DFT results

With r²SCAN, we obtain for the point defect He_i in IrAl [Pm-3m] (most favorable position, He 1-fold coordinated by Al) (remark: the real crystal is probably full of vacancies, unlike this ideal one) a closest He-Al contact of 1.47 Å and a distance between the He atom and the closest Al site of the perfect lattice of 0.92 Å.